Calculated properties

formula, space group, system, theory, remark, result
bixbyite In2O3, Ia-3, "Al on In's site next to Mg on In's site, charge 0, spin 1/2, on the In site with 6 O at a mean 2.18 Å and the In site with 6 O at a mean 2.19 Å, about C1 symmetry, nucleus: In with 6 O at 2.10 to 2.28 Å, 4.67 Å from the atom with the most spin", r2SCAN on HSE06 geometries, "a lower, rearranged state exists", CQ(¹¹⁵In) -171 MHz; local spin population from Voronoi analysis 0.002 electrons
hexagonal lanthanum(III) oxide, "P-3m1, trigonal", "Si–N complex (Si(La)–N(O)), charge +3, spin 1/2, on the O site with 4 La at a mean 2.39 Å, about C1 symmetry, nucleus: Si with 3 O at 1.63 to 1.64 Å and 1 N at 1.82 Å, part of the defect, 1.82 Å from the atom with the most spin", DD-PBE0 on HSE06 geometries, the isotropic part lacks core polarization, Fermi-contact hyperfine coupling a for silicon-29 24.7 MHz; anisotropic HF interaction constant b for ²⁹Si (defined by A∥ = a + 2b) -1.04 MHz